First-principles data

## Zr2PtNiGe2 [R3m]
MACE-MPA-0 (machine-learned potential) results
shear modulus (Hill average): 61.22 GPa
Young's modulus (Hill average): 163.0 GPa
elastic constant C11: 242.2 GPa
elastic constant C12: 122.8 GPa
elastic constant C13: 112.5 GPa
elastic constant C33: 271.1 GPa

## monoclinic Ti2TaW5 [C2/m, monoclinic]
SevenNet-l3i5 (machine-learned potential) results
shear modulus (Hill average): 53.38 GPa
Young's modulus (Hill average): 148.0 GPa
highest zone-centre vibration of the computed cell: 234.6 cm⁻¹
energy of mixing from TiW3 and TiTa3 in the Immm structure: -31.64 meV/atom
Poisson's ratio (Hill average): 0.386
longitudinal speed of sound in a polycrystal: 4.348 km/s

## Hf4C3N [Cmmm]
MACE-MPA-0 (machine-learned potential) results
shear modulus (Hill average): 206.9 GPa
Young's modulus (Hill average): 502.9 GPa
Poisson's ratio (Hill average): 0.215
longitudinal speed of sound in a polycrystal: 6.638 km/s
transverse speed of sound in a polycrystal: 3.999 km/s
elastic Debye temperature: 571.0 K

## monoclinic Zn2HgAsI3 [Pm, monoclinic]
PET-OMAD-S (machine-learned potential) results
shear modulus (Hill average): 8.69 GPa
Young's modulus (Hill average): 22.49 GPa
highest zone-centre vibration of the computed cell: 255.7 cm⁻¹
Poisson's ratio (Hill average): 0.294
longitudinal speed of sound in a polycrystal: 2.308 km/s
transverse speed of sound in a polycrystal: 1.247 km/s